DFT results

[r2SCAN] K2TlCu2Cl6 (space group No. 12): Curie point temperature = 27 K, mean-field estimate of the ordering temperature = 52 K, Weiss constant θ = 52 K, energy span of the magnon dispersion = 106 meV
[r²SCAN+U] EuPt2 (space group No. 227): Curie point temperature = 159 K, mean-field estimate of the ordering temperature = 183 K, Weiss constant θ = 183 K, energy span of the magnon dispersion = 19 meV [experimental value: Curie temperature 105 K]